Simulation summary

We ran r²SCAN on ordered Ge0.25Si0.75 (P-4m2) and found that its elastic modulus c11 is 187 GPa, its elastic modulus c12 is 28.7 GPa, its elastic modulus c13 is 57.0 GPa, its elastic modulus c33 is 158 GPa, its elastic modulus c44 is 79.0 GPa and its elastic modulus c66 is 50.8 GPa.
When Sr2MgAsP (Cmc21) is calculated with r²SCAN+rVV10 and r²SCAN, the mean energy of the longitudinal polar phonons is 30 meV.